First-principles data

r²SCAN gives the (100) surface plane of TaZrC (C2/m) a surface energy γ of 2.21 J m⁻².
r²SCAN predicts that Ag8Cu8Hg8FeGe7S32 (I-4) has a theoretical density of 5.54 g cm⁻³, an energy above the lowest-energy combination of other phases of 17 meV per atom, an energy of cohesion of 3.21 eV atom⁻¹ and a DOS(E_F) of 0.15 per eV per atom.
HSE06 predicts that wurtsalt ZrZnN2 has a theoretical lowest direct bandgap of 3.96 eV and a theoretical density of 6.26 g cm⁻³.
PBEsol predicts that antiperovskite Sc3InN (Pm-3m) has a ΔH_f of -1.23 eV atom⁻¹.
r²SCAN predicts that beta-Cu2BaS2 has a theoretical lowest direct bandgap of 0.74 eV. When Cu2BaS2 (α, Pnma) is measured, the band gap is 2.3 eV.
r²SCAN gives Ho2InSe (Cmcm) (remark: 4f moments left out) a net magnetization of 0.00 μB per atom.
r²SCAN predicts that BeCu2GeS4 (I-4) has a bulk modulus B_0 of 89 GPa.
r²SCAN+rVV10 gives La2LiSe3 (P-3m1) a bulk modulus B_0 of 49 GPa.
DD-r²SCANH with spin-orbit coupling gives cubic gallium nitride a smallest vertical gap relative to the band gap E_g, both from DD-r2SCANH of 0.00 eV.
r²SCAN+rVV10 gives Bi4Cu3La3 (I-43d) a theoretical density of 9.50 g cm⁻³, an energy above the lowest-energy combination of other phases of 9 meV per atom and an energy of cohesion of 4.29 eV atom⁻¹.
r²SCAN gives AlHg2AgSe4 (I-42m) a ΔH_f of -0.49 eV atom⁻¹.
r²SCAN gives the (110) surface plane of NiMgO2 (P4/mmm) a surface energy γ of 1.12 J m⁻².
r²SCAN+U+rVV10 predicts that BaTl2O2 (R-3m) has a theoretical band gap E_g of 1.92 eV.
HSE06 with spin-orbit coupling where it matters, at 300 K predicts that ZnCd2MgSe4 (I-4) has a hole density-of-states effective mass (HSE06) of 1.18 m_e.
HSE06 predicts that SnDySbO6 (P312) (remark: 4f levels left out) has a theoretical band gap E_g of 4.88 eV.
r²SCAN predicts that the (011) surface plane of PdHf3C (Cmcm) has a surface energy γ of 1.98 J m⁻².
r²SCAN+rVV10 gives CsBi2CuS4 (Cmc21) a modulus of rigidity of 20 GPa and a Young's modulus of elasticity of 49 GPa.
r²SCAN predicts that PbRh2Ba2 (C2/c) has a V/N of 27.5 A^3/atom.
r²SCAN+rVV10 predicts that C_i in Cu2AgSbTe4 (I-42m) (remark: with the framework broken) has a single-atom carbon binding energy in the host of -3.63 eV.
r²SCAN gives Pt2Pd2Fe (C2/m) a theoretical density of 14.92 g cm⁻³, an energy above the lowest-energy combination of other phases of 42 meV per atom, an energy of cohesion of 5.02 eV atom⁻¹ and a DOS(E_F) of 0.90 per eV per atom.
r²SCAN predicts that the (010) surface plane of Pd5V (Cmmm) (remark: on (010), next to Pd) has a r2SCAN activation energy for dissociation of adsorbed H2O of 1.01 eV, a r2SCAN E_act for surface dissociation of H2O (gas-phase initial state) of 0.67 eV, a r2SCAN dissociative adsorption energy of H2O (adjacent fragments) of 0.20 eV and a TS energy for H2O bond scission calculated with the r2SCAN meta-GGA of 0.674 eV.
r²SCAN gives the (110) surface of MoPt2Si3 (Pmc21) a WF of 4.86 eV.
r²SCAN+rVV10 predicts that HgK6Cl8 (Fm-3m) has a theoretical density of 2.53 g cm⁻³, an energy above the lowest-energy combination of other phases of 19 meV per atom and an energy of cohesion of 3.11 eV atom⁻¹.
HSE06+D3 gives ReTe2 (P-1) a V/N of 23.6 A^3/atom.
r²SCAN gives Y5Si4 (Pnma) a modulus of rigidity of 45 GPa and a Young's modulus of elasticity of 114 GPa.
r²SCAN predicts that Mg4TeSe2S (P-4m2) has a V/N of 27.0 A^3/atom.
r²SCAN gives LuAg2 (I4/mmm) a ΔH_f of -0.31 eV atom⁻¹.
r²SCAN gives Ga_i in MoMg3O6 (R3) a single-atom gallium binding energy in the host of -0.90 eV, a partial atomic volume of a single added Ga atom of 12.0 Å^3 and a Ga-induced change in net cell magnetic moment (one atom added) of 3 μB.
the study of a defect (r²SCAN, against HSE06's band edges) gives vanadium replacing Zr in monoclinic zirconia (P21/c) a defect formation enthalpy at mid-gap E_F under the growth conditions most favourable to the defect of 1.06 eV.
r²SCAN predicts that WMg3N4 (Pmn21) has a net magnetization of 0.00 μB per atom.
r²SCAN gives Cu8AuB7C32N32 (P-42m) a theoretical density of 2.12 g cm⁻³, an energy above the lowest-energy combination of other phases of 512 meV per atom and an energy of cohesion of 5.67 eV atom⁻¹.
a learned potential, quasi-harmonic to first order, on a structure that the potential relaxed and DFT didn't gives PtMo24W7 (Fm-3m) an α_L (directional avg., 300 K, ML potential) of 5.0 ×10⁻⁶ K⁻¹, an average linear CTE (300–1000 K, MLIP) of 5.3 ×10⁻⁶ K⁻¹, a MLIP-predicted mode-averaged Gruneisen parameter at T = 300 K of 1.68, a constant-volume temperature derivative of pressure at 300 K from a machine-learned force field of 4.16 MPa/K, a MLIP-predicted coefficient of thermal expansion α_a at 300 K of 5.0 ×10⁻⁶ K⁻¹ and a linear thermal expansion coefficient along the b axis at 300 K from a machine-learned potential of 5.0 ×10⁻⁶ K⁻¹.